First-principles data

tetragonal Ag3Co3Sb2 in P4mm by PBE → N(E) within ~0.2 eV of EF 0.965 states/eV per atom, electron spin polarization in an energy window around EF -52.08 %, highest spin magnetic moment among all atomic sites 1.579 μ_B
TiSeTe, isolated sheet, on the lattice of HfSeTe by PBE → mean nearest-neighbor separation 2.672 Å, thickness between the outermost atoms 3.066 Å, ⟨d⟩ from the Ti site to its 6 NNs 2.718 Å
Ag2ZnMn3O8 in R-3m by r²SCAN → net spin moment 0.64 μB/atom
tetragonal Au2Mn in I4/mmm by r²SCAN → net spin moment 1.39 μB/atom; vs lab value: saturation moment per atom 1.16 μB (in a saturating field, field-induced ferromagnetic state, above 20 kOe)
trigonal Co2W in P-3m1 by PW91 → net spin moment 0.75 μB/atom
PdCo5Al6 in C2/m by PBEsol → formation energy from the elements -0.63 eV atom⁻¹
monoclinic ordered Ga0.5Al1.5O3 in Pm by SevenNet-l3i5 (machine-learned potential) → mean atomic volume 14.2 Å³/atom
monoclinic MoW2ZrN4 in P2/m by PBEsol → cell parameter a 4.988 Å, b-axis length 2.885 Å, cell length c 5.766 Å, crystallographic density Dx 12.23 g cm⁻³, mean nearest-neighbor separation 2.171 Å, angle between the a and c axes of the conventional cell 90.12 °